formula	space group	case	method	volume [Å³/atom]
ScTiN2	Pmmn	uniaxial strain ∥ [010]: -1%	PET-MAD-S 1.6 (machine-learned potential)	10